Formula & Theory & Result \\
\hline
LaMg₂(110) (Fd3̄m)/PbTiO₃(210) (P4mm) interface & r2SCAN+rVV10 & shortest nearest-neighbour distance across the interface 1.95 angstrom; interface dipole -0.484 eV \\
AlF₃(101̄1) (R3̄c)/LaAsTe(100) (Pnma) interface & r2SCAN+rVV10 with HSE06 band edges & VBO (AlF₃ relative to LaAsTe) -9.94 eV; CBO (AlF₃ relative to LaAsTe) 0.346 eV \\